DFT results

orthorhombic UAu₂ (Cmmm, orthorhombic), +3% biaxial strain in the (001) plane, other dimensions held / GGA-PBEsol (remark: doubtful) / E_strained − E_unstrained: 38.02 meV/atom
orthorhombic W₂MoCo₃ (Pmm2, orthorhombic), -2.4% biaxial strain in the (010) plane / PET-OMat-S (machine-learned potential) / E_strained − E_unstrained: 10.93 meV/atom / direction-averaged in-plane stress σ_ip (positive for tension): -5.468 GPa
orthorhombic SrMnIrAs₂ (F222, orthorhombic), +1.6% uniaxial strain along [001], other dimensions held / SevenNet-l3i5 (machine-learned potential) / E_strained − E_unstrained: 1.627 meV/atom / σ (uniaxial, tension positive): 1.611 GPa
monoclinic Bi₃SbSe₂Te₄ (Pm, monoclinic), -2% biaxial strain in the (010) plane / GFN1-xTB (tight binding) / E_strained − E_unstrained: 8.659 meV/atom / direction-averaged in-plane stress σ_ip (positive for tension): -2.609 GPa
RhCo7 (Fm-3m), +4.5% biaxial strain in the (001) plane, other dimensions held / PET-OMat-S (machine-learned potential) / E_strained − E_unstrained: 53.21 meV/atom / direction-averaged in-plane stress σ_ip (positive for tension): 15.30 GPa
tetragonal RuAl₂ (I4/mmm, tetragonal), +1% uniaxial strain along [001] / r2SCAN meta-GGA / E_strained − E_unstrained: 0.948 meV/atom / σ (uniaxial, tension positive): 2.276 GPa
Mg2Pb5S5Se2 (Cm), -3% uniaxial strain along [010], other dimensions held / GGA-PBEsol / E_strained − E_unstrained: 7.149 meV/atom / σ (uniaxial, tension positive): -3.131 GPa
rhombohedral InGaZnO₄ (R3m, rhombohedral), +1.5% biaxial strain in the (10-10) plane, other dimensions held / PET-MAD-S 1.6 (machine-learned potential) / E_strained − E_unstrained: 6.199 meV/atom / direction-averaged in-plane stress σ_ip (positive for tension): 5.491 GPa